Task: estimate the optPBE-vdW result for CsHS (space group R3m, No. 160).
Answer: calculated smallest direct gap 3.086 eV

Q: What does mBJ give for SrAl2Te4 (space group P4/nbm, No. 125) (-2% biaxial strain parallel to (110))?
A: The calculated smallest direct gap is 1.906 eV.

Task: estimate the rSCAN result for ZrSi2C3 (space group Imm2, No. 44) (-3.6% biaxial strain parallel to (100)).
Answer: calculated smallest direct gap 0.317 eV

Q: What does LDA give for Sr2AuAs (space group R-3m, No. 166) (constrained to the Sr2AuP lattice) (remark: doubtful: the gap is so narrow that the bands may be crossed or inverted)?
A: The calculated smallest direct gap is 0.172 eV.

Q: What does DD-RSH-CAM give for Li6OTe2 (space group P-3m1, No. 164)?
A: The calculated smallest direct gap is 2.839 eV.

Task: estimate the GW (G0W0@r²SCAN) result for CuGaSe2 (space group P-4m2).
Answer: calculated smallest direct gap 0.507 eV
In the lab, CuGaSe2 (chalcopyrite, I-42d) shows a band gap of 1.73 eV (low temperature).

Task: estimate the QSGW result for SrCa2SSe2 (space group Immm) (-1.2% biaxial strain in the (001) plane).
Answer: calculated smallest direct gap 4.778 eV

Q: What does HSE06 give for Na2Ga2OSe3 (space group C2) (-0.5% uniaxial strain along [010])?
A: The calculated smallest direct gap is 3.014 eV.